DFT results

Crystal & Functional & Result \\
\hline
the Σ3 (77-8)/(-1-14)[1-10] asymmetric tilt grain boundary in bcc W & r²SCAN & maximum interstitial hole radius (hole center to nearest nucleus) 2.14 Å \\
asymmetric grain boundary in Os2Al3-type Ru2Al3 with boundary planes (1 0 -3) and (-5 3 6) and a misorientation angle of 90° & r²SCAN & distance from the center of the largest interstitial hole to the nearest nucleus 2.14 Å \\